| formula | space group | theory | volume [Å³ per atom] |
|---|---|---|---|
| trigonal AlGaInP₃ | P3m1, #156 | DFT (PBEsol) | 22 |